Computed values

Task: estimate the WC result for a MgCdSSe(11-20) slab (space group R3m, no. 160) (6.2 Å thick layer) (remark: doubtful: it includes the strain energy of another functional's geometry).
Answer: surface energy 0.53 J/m²

Task: estimate the PBE+D3(BJ) result for W2MoS6 (space group Cm, no. 8).
Answer: volume 17.3 Å³ per atom

Task: estimate the WC result for a Bi dopant on a Se site (Bi_{Se}) in TiSeS (space group P-3m1, no. 164) (Bi doping level: 25%).
Answer: density of states within about 0.4 eV of the Fermi level 0.366 states/eV per atom

Q: What does DFT-PBE give for a P dopant on a S site (P_{S}) (site 1 of 4) in Pb6SnS7 (space group R-3m, no. 166) (P doping level: 4.76%)?
A: The lattice constant a is 4.218 Å, the lattice constant c is 72.39 Å, the mean distance from the doped site to its 6 nearest neighbours is 2.880 Å and the change in volume per atom is -0.530 %.

Q: What does DFT-PBEsol give for a Mg dopant on an Y site (Mg_{Y}) in YSc2N3 (space group Pmmm, no. 47) (1 of 4 replaced)?
A: The lattice constant a is 3.227 Å, the lattice constant b is 4.579 Å, the lattice constant c is 9.703 Å, the mean distance from the doped site to its 6 nearest neighbours is 2.296 Å and the change in volume per atom is -2.394 %.

Q: What does DFT-PBE give for a Cd3Zn2S5(010) slab (space group Cm, no. 8) (6.0 Å thick layer)?
A: The surface energy is 0.39 J/m².

Task: estimate the DFT (LDA) result for a Na2PtH6(110) slab (space group Fm-3m, no. 225) (10.2 Å thick layer).
Answer: ionization potential 6.32 eV

Task: estimate the DFT-PBE result for SnGeSi4 (space group C2221, no. 20) (remark: doubtful: it includes the strain energy of another functional's geometry).
Answer: energy of mixing from GeSi2 and SnSi2 in the I-4m2 structure 6.303 meV/atom

Task: estimate the DFT-PBE result for AgCuAs2S2 (space group Pmn21).
Answer: lattice constant a 3.893 Å, lattice constant b 11.88 Å, lattice constant c 5.706 Å, density 4.848 g/cm³, mean distance to the nearest neighbour 2.329 Å and shortest distance between two atoms 2.255 Å

Q: What does DFT-PBE give for a neutral P vacancy (V_{P}) (site 4 of 6) in Ga2AlP3 (space group P3m1, no. 156) (36-atom simulation cell)?
A: The mean outward shift of the defect site's first shell of neighbours is -0.191 Å and the largest shift of a host atom is 0.196 Å.

Task: estimate the DFT-PBEsol result for Sb4Se3Te3 (space group C2/m, no. 12).
Answer: shear modulus (Hill average) 21.18 GPa, Young's modulus (Hill average) 52.70 GPa, Poisson's ratio (Hill average) 0.244, longitudinal speed of sound in a polycrystal 3.160 km/s, transverse speed of sound in a polycrystal 1.839 km/s and elastic Debye temperature 196.9 K

Q: What does DFT-HSE06 give for a neutral Zn vacancy (V_{Zn}) (site 2 of 3) in MgHgZn3S5 (space group Cm, no. 8) (30-atom simulation cell) (remark: doubtful: the moment doesn't fit the electron count, so bands are partly filled on this k-mesh)?
A: The theoretical widest gap near the Fermi level is 1.890 eV, the theoretical gap between filled and empty levels is 0.000 eV, the net spin moment of the cell is 1 μB and the largest spin moment on one atom is 0.172 μB.

Task: estimate the DFT-PBE result for a Ti4C3N(11-20) slab (space group R-3m, no. 166) (6.1 Å thick layer).
Answer: surface energy 3.33 J/m²

Q: What does DFT-PBEsol give for the neutral Sr self-interstitial (Sr_{i}) in EuGe2-type SrGe2 (27-atom simulation cell)?
A: The largest shift of a host atom is 1.562 Å.

Task: estimate the DFT-PBEsol result for the (010) surface of TiIrSi2 (space group P21/m) (4.0 Å film).
Answer: mean distance to the nearest neighbour 2.489 Å, distance between the film's outermost nuclei 2.624 Å and shortest distance between two atoms 2.438 Å

Task: estimate the PET-OMAD-S+D3(BJ) (machine-learned potential) result for BeBrCl (space group Ima2, no. 46).
Answer: volume 22.8 Å³ per atom